| compound | symmetry | functional | remark | heat of formation [eV per atom] |
|---|---|---|---|---|
| silver cerium nitride Ag2CeN2 | #164 | PBEsol | - | -0.3 |
| Pb3WS4Se4 | #160 | mBEEF | doubtful: it includes the strain energy of another functional's geometry | -0.3 |
| CaPtGe2 | R-3m | r2SCAN+rVV10 | - | -0.7 |
| hafnium tin platinum sulfide HfSnPt2S8 | #12 | LDA | doubtful: it includes the strain energy of another functional's geometry | -0.8 |
| SrPd2GaAl intermetallic | #119 | HSE06 | doubtful: it includes the strain energy of another functional's geometry | -0.8 |
| strontium platinum oxide SrPt4O8 | #166 | r2SCAN | doubtful: the cells may be in different spin or electronic states, so their differences needn't come from the stated change | -0.8 |
| CdZnPbHgS4 | #8 | PBEsol | - | -0.4 |
| MgCoPtIn intermetallic | #123 | PBEsol | - | -0.3 |
| Hf2N2Se | #194 | AM05 | doubtful: it includes the strain energy of another functional's geometry | -1.7 |
| Co2Cu5Ni5 | C2/m | SevenNet-0 (machine-learned potential) | - | 0.1 |
| calcium vanadium oxide CaV2O4 | #227 | HSE06 | doubtful: it includes the strain energy of another functional's geometry | -2.7 |
| MgCdRh8Zn4Sn2 | I4/mmm | PBEsol | - | -0.4 |